| Compound | Symmetry | Theory | Electron DOS mass m_de [mₑ] | Effective density of states for electrons at T = 300 K [cm⁻³] | Splitting between the lowest CB and the next like-spin CB [eV] | Energy offset to the CBM of the other spin channel [eV] | Hole effective mass m_p* [mₑ] | Density-of-states mass m_d* for holes [mₑ] |
|---|---|---|---|---|---|---|---|---|
| WNpRbO₆ | Imma | r²SCAN | 1.6 | 5.2e+19 | 0.01 | 0.41 | 2.1 | 1.2 |